- tetragonal Pb2TiO6 (space group #136), temperature: 300: Boltzmann equation in the hybrid HSE06 directionally averaged HSE06 κL at room temperature 6.2 W/mK, phonon thermal conductivity κph in the direction where it is lowest, from the Boltzmann equation with HSE06 at room temperature 6.21 W/mK, max-to-min anisotropy ratio of the phonon thermal conductivity at room temperature from HSE06 BTE calculations 1.01, mean frequency-normalised phonon linewidth at room temperature from HSE06 Boltzmann transport 3.36 %, coherence fraction κC/κL at room temperature (HSE06, BTE) 9.62 %
- monoclinic Rb3Ca2Mo2O8(AsO4) (space group #15), temperature: 300: Boltzmann equation in the hybrid HSE06 directionally averaged HSE06 κL at room temperature 0.86 W/mK, phonon thermal conductivity κph in the direction where it is lowest, from the Boltzmann equation with HSE06 at room temperature 0.68 W/mK, max-to-min anisotropy ratio of the phonon thermal conductivity at room temperature from HSE06 BTE calculations 1.60, mean frequency-normalised phonon linewidth at room temperature from HSE06 Boltzmann transport 4.60 %, coherence fraction κC/κL at room temperature (HSE06, BTE) 43.19 %
- half-Heusler VCoGe, temperature: 300: Boltzmann equation in the hybrid HSE06 directionally averaged HSE06 κL at room temperature 35.1 W/mK, phonon thermal conductivity κph in the direction where it is lowest, from the Boltzmann equation with HSE06 at room temperature 35.09 W/mK, max-to-min anisotropy ratio of the phonon thermal conductivity at room temperature from HSE06 BTE calculations 1.00, mean frequency-normalised phonon linewidth at room temperature from HSE06 Boltzmann transport 0.35 %, coherence fraction κC/κL at room temperature (HSE06, BTE) 0.38 %
- CuAu-I ordered InGaAs2 (space group #115), temperature: 300: Boltzmann equation in the hybrid HSE06 directionally averaged HSE06 κL at room temperature 22.2 W/mK, phonon thermal conductivity κph in the direction where it is lowest, from the Boltzmann equation with HSE06 at room temperature 19.90 W/mK, max-to-min anisotropy ratio of the phonon thermal conductivity at room temperature from HSE06 BTE calculations 1.17, mean frequency-normalised phonon linewidth at room temperature from HSE06 Boltzmann transport 0.78 %, coherence fraction κC/κL at room temperature (HSE06, BTE) 0.22 % [measured: In0.5Ga0.5As (alloy, F-43m): thermal conductivity 0.05 W/(cm K) (polycrystal, lattice part, minimum of the alloy series)]
- CaTa2O6 (space group Pnma), temperature: 300: Boltzmann equation in the hybrid HSE06 directionally averaged HSE06 κL at room temperature 5.13 W/mK, phonon thermal conductivity κph in the direction where it is lowest, from the Boltzmann equation with HSE06 at room temperature 3.32 W/mK, max-to-min anisotropy ratio of the phonon thermal conductivity at room temperature from HSE06 BTE calculations 2.54, average frequency-normalised phonon broadening at room temperature at the HSE06 level 2.2 %, coherence fraction κC/κL at room temperature (HSE06, BTE) 11.00 %
- orthorhombic LaWB4 (space group #55), temperature: 300: Boltzmann equation in the hybrid HSE06 directionally averaged HSE06 κL at room temperature 36.5 W/mK, phonon thermal conductivity κph in the direction where it is lowest, from the Boltzmann equation with HSE06 at room temperature 25.25 W/mK, max-to-min anisotropy ratio of the phonon thermal conductivity at room temperature from HSE06 BTE calculations 2.15, mean frequency-normalised phonon linewidth at room temperature from HSE06 Boltzmann transport 0.41 %, coherence fraction κC/κL at room temperature (HSE06, BTE) 0.51 %
- tetragonal BePtS2 (space group #131), temperature: 300: Boltzmann equation in the hybrid HSE06 directionally averaged HSE06 κL at room temperature 70.0 W/mK, phonon thermal conductivity κph in the direction where it is lowest, from the Boltzmann equation with HSE06 at room temperature 32.60 W/mK, max-to-min anisotropy ratio of the phonon thermal conductivity at room temperature from HSE06 BTE calculations 2.72, mean frequency-normalised phonon linewidth at room temperature from HSE06 Boltzmann transport 0.30 %, coherence fraction κC/κL at room temperature (HSE06, BTE) 0.00 %